{"formula": "CaCoRuGe₂", "sg": "C2", "xc": "rev-vdW-DF2", "remark": "doubtful: the average over energy may be far from the value at the Fermi level itself, and can even change the other way", "electronic density of states near the Fermi level (within about 0.4 eV) [states/eV per atom]": 0.579}